First-principles data

Compound	Space group	Case	Functional	Remark	Result
sinoite (Si<sub>2</sub>N<sub>2</sub>O)	-	Zn substitutional on Si (Zn<sub>Si</sub>), charge -1, spin 1/2, about C1 symmetry, nucleus: Zn with 1 O at 1.85 Å and 3 N at 1.91 to 2.03 Å, part of the defect, 2.03 Å from the atom with the most spin	PBEsol on HSE06 geometries	-	quadrupole coupling eQVzz/h of ⁶⁷Zn 23.4 MHz; net spin on the atom (in its Voronoi cell) 0.048 electrons
gas-phase dissociation Si(NMe2)2(OEt)⁺ → Si(NMe2)(OEt)⁺ + NMe2	-	-	ωB97M-V//ωB97X-D3(BJ)	not checked against measurements	dissociation energy at 0 K 4.65 eV
Pd2Si	P-62m	antisite disorder, long-range order parameter 0.50, where 1 is ordered and 0 random	r2SCAN on PBEsol geometries	the lattice partly rebuilt itself on relaxing; a cell changed shape, which a film might not allow	rough share of the projected density of states at the Fermi level (on Si) 13 %; rough share of the projected density of states at the Fermi level (on Pd) 87 %
reaction IrCl3* + Si* → IrCl2* + SiCl* on Si-terminated IrSi(011) (axes b < a < c)	-	-	rev-vdW-DF2	this method puts whole depositions too far uphill; a bond is so stretched that an adsorbate may be little more than its pieces	reaction energy (each species adsorbed separately) -0.76 eV
the reactant complex of the gas-phase protolysis TiCl4 + (CH3)2NNH2 → Ti(CH3N(CH3)NH)Cl3 + HCl	-	singlet	ωB97X-D3(BJ)	-	Ti-Cl distance (bond that the reaction breaks) 2.21 Å; Ti-Cl Mayer bond order (bond that the reaction breaks) 1.06; H-N distance (bond that the reaction breaks) 1.02 Å; H-N Mayer bond order (bond that the reaction breaks) 0.97; Ti-N distance (bond that the reaction forms) 2.34 Å; Ti-N Mayer bond order (bond that the reaction forms) 0.43
amorphous-phase InGaZnO<sub>4</sub>	-	O atom (bonded to 2 In and 1 Ga; 2.82 Å from the defect) at an O vacancy (charge +2; the missing O was bonded to 1 In, 1 Ga and 1 Zn; nearest metals In at 1.7 Å, Zn at 2.1 Å, Zn at 3.0 Å, Ga at 3.1 Å and Ga at 3.4 Å)	DFT-r2SCAN	not checked against measurements; a learned potential made the glass; includes a lasting rearrangement of the glass; without the cell's charged background, about 0.2 eV higher per unit of positive charge; with the core hole its sign may differ	initial-state O 1s binding-energy shift (relative to its element's mean in the defect-free film) 0.34 eV; initial-state O 1s binding-energy shift (relative to the same atom without the defect) -0.08 eV
wurtzite AlN with Sc on 20.8% of the cation sites	-	stress-free, one quasi-random Al38Sc10N48 cell	DFT-r2SCAN	the same calculation in r2SCAN+rVV10 missed its lab check	electromechanical coupling kt² 12.5 %
Co at the (10-13)[1-210] symmetric tilt grain boundary in hcp Ru	-	one solute atom per 0.67 nm²	DFT-PBEsol	only its sign in r2SCAN was checked against measurements	Rice-Wang change in the work of separation per solute atom (negative if embrittling) (solute at its most stable site on either fracture surface) -0.19 eV
amorphous SiO2 with 4.1 OH per nm²	-	pentanenitrile adsorbed, 1.45 nm² cell, gas at 10 Pa	transition-state theory on HSE06-D3(BJ)//r2SCAN+rVV10	not checked against measurements; one patch of a glass that a learned potential made; the slab has a lower form	log10 of the equilibrium fractional coverage by the intact molecule, ignoring reactions (250 °C) -2.1
a single Rh adatom on Rh(100)	-	-	transition-state theory on PBEsol with r2SCAN+rVV10's prefactor	the same calculation in r2SCAN+rVV10 missed its lab check on barriers; the prefactor is assumed, and may be tenfold off	rate per path of exchange with a surface atom (25 °C) 1e-10 s⁻¹; rate per path of exchange with a surface atom (100 °C) 3.3e-06 s⁻¹; rate per path of exchange with a surface atom (250 °C) 0.45 s⁻¹; rate per path of exchange with a surface atom (400 °C) 320 s⁻¹
the aqueous cleavage of the Si-Si bond of SiH2(SiH3)-SiH3 (a cluster model of silicon) by water	-	3 further explicit waters, in pure water, direct path with no adduct	ωB97M-V/SMD//B3LYP-D4	this method missed its lab check	Gibbs energy of the reactant complex relative to the separated reactants (25 °C) 19.4 kJ/mol; Gibbs energy of the transition state relative to the separated reactants (Si-O forms, Si-Si breaks and 4 H transfers, 25 °C) 130.7 kJ/mol; Gibbs energy of the product complex relative to the separated reactants (25 °C) -45.0 kJ/mol
the aqueous cleavage of the B-O bond of B(OH)2-OSi(OH)3 (a cluster model of borosilicate glass) by H3PO4	-	3 further explicit waters, etchant at 1 mol/L, associative path	r2SCAN-D4/SMD//B3LYP-D4	this method missed its lab check	Gibbs energy of the reactant complex relative to the separated reactants (25 °C) 7.8 kJ/mol; Gibbs energy of the first transition state relative to the separated reactants (B-O forms, 25 °C) 28.2 kJ/mol; Gibbs energy of the intermediate relative to the separated reactants (adduct, 25 °C) 18.1 kJ/mol; Gibbs energy of the second transition state relative to the separated reactants (B-O breaks and H transfer, 25 °C) 40.7 kJ/mol; Gibbs energy of the product complex relative to the separated reactants (25 °C) 17.4 kJ/mol
wurtzite GaN with Y on 33.3% of the cation sites	-	(0001) film at +1% biaxial strain, one quasi-random Ga32Y16N48 cell, uniform polarization reversal through the layered hexagonal structure	r2SCAN+rVV10	-	volume per cation site (at the transition state) 25.81 Å³; c/a ratio (at the transition state) 1.475; computed band gap (at the transition state) 1.82 eV
M-phase (P21/c) HfO<sub>2</sub> (-111) film with 2 layers of metal ions and vacuum on both sides	-	uncovered surfaces	HSE06 on r2SCAN+rVV10 geometries	not checked against measurements; the k-mesh can miss a band edge	electron affinity (from the bulk band edge, mean of both faces) 2.14 eV
Co(0001) (clean surface)	-	O atom (bonded to 3 Co of the surface; one of 2 alike) of reacted O2 (split into 2 × O (on Co)), adsorbed at an areal density of 1.19/nm²	r2SCAN ΔSCF on r2SCAN+rVV10 geometries	other products may be lower	core-level O 1s binding energy (from the Fermi level, calibrated to one measured line) 529.20 eV
second saddle point on the path by which water cleaves the Si–Ge bond of the SiGe model compound Si(SiH<sub>3</sub>)<sub>2</sub>(OH)-GeH<sub>3</sub> in aqueous solution	-	3 further explicit waters, in pure water, direct path with no adduct; at this point: H transfer	ωB97M-V/SMD//B3LYP-D4	-	intrinsic atomic orbital charge on the central Si 1.03 e; intrinsic atomic orbital charge on the leaving Ge -0.17 e
C	Fd-3m	O substitutional (O<sub>C</sub>), 1×10²⁰ cm⁻³ of defects in the +2 charge state, neglecting phonon-carrier scattering	r2SCAN + T-matrix and Boltzmann transport	this method missed its lab check on dopants that give free carriers	reduction of the lattice thermal conductivity at 300 K 67 %; added thermal resistivity at 300 K 0.88 m K/kW
CH<sub>3</sub>CHCH<sub>2</sub>(a) → CH<sub>3</sub>CHCH(a) + H(a) on the Si-terminated (110) face of Mo<sub>3</sub>Si	-	-	harmonic transition-state theory on optB88-vdW//rev-vdW-DF2	the same calculation in rev-vdW-DF2 missed its lab check on barriers	log10 of the forward rate constant in s⁻¹ (200 °C) 6.3; log10 of the forward rate constant in s⁻¹ (300 °C) 7.4; log10 of the forward rate constant in s⁻¹ (400 °C) 8.2; log10 of the backward rate constant in s⁻¹ (300 °C, per site at unit coverages) 7.8; log10 of the reaction probability per collision from the gas (300 °C) -4.2
F_O in amorphous In-Ga-Zn-O (In:Ga:Zn = 2:2:1)	-	O site originally coordinated by Ga (1.79 Å) and two In (2.10 and 2.12 Å)	DD-PBE0	a learned potential made the glass; not checked against measurements; one site in one model	transition level below conduction band (+1/-1) -0.22 eV
adsorbate-free anatase TiO<sub>2</sub>(101)	-	ligand transfer O* + SOCl2 → O-SOCl* + Cl*, which hands Cl to a top Ti atom (originally bonded to 5 O), surface unit cell of 1.55 nm²	ωB97M-V//r2SCAN+rVV10	not checked against measurements	adsorption energy before reaction (negative if bound) -0.89 eV; reaction energy (from the separated reactants to the product) -1.38 eV; reaction energy (from the separated reactants to the product, at the best site found) -2.07 eV
amorphous La2O3 on amorphous HfO2	-	O atom (bonded to 1 Hf at 2.00 Å and 3 La at 2.51 to 2.63 Å; 1.3 Å into the amorphous La2O3 from the interface) in a stack	HSE06 ΔSCF	atoms' shifts narrowly missed their lab check; one small model of the interface	core-level O 1s binding-energy shift (relative to the mean line inside the amorphous La2O3) 0.69 eV
polar Pca2₁ phase of HfO<sub>2</sub> with 6.25 cat.% La and 6.25 cat.% Ta	-	σ = 0, Hf<sub>28</sub>La<sub>2</sub>Ta<sub>2</sub>O<sub>64</sub> SQS (one configuration), monodomain, direction 1 = longest axis, direction 3 = +P defined from the fluorite structure	DFT (LDA)	not checked against measurements	elastic constant C44 92 GPa; elastic constant C55 93 GPa; elastic constant C66 132 GPa
*C<sub>2</sub>H<sub>2</sub> → *CHC + *H on the Hf/N-terminated HfN(100) facet	-	-	harmonic transition-state theory on optB88-vdW//rev-vdW-DF2	the same calculation in rev-vdW-DF2 missed its lab check on barriers	log10 of the reaction probability per collision from the gas (300 °C) 0.0
bare TiN(100) surface	-	Ru atom (in C5H5Ru; bonded to 5 C, and to N of the surface) of the adsorbed product of the step RuCp2 → Ru(C5H5)* + C5H5*, adsorbed at an areal density of 0.86/nm²	r2SCAN+rVV10	the product may have lower forms	shortest bond length Ru-C 2.23 Å; longest bond length Ru-C 2.25 Å; bond length Ru-N (to the surface) 1.89 Å; height above the adsorbate-free surface's top heavy atom 1.7 Å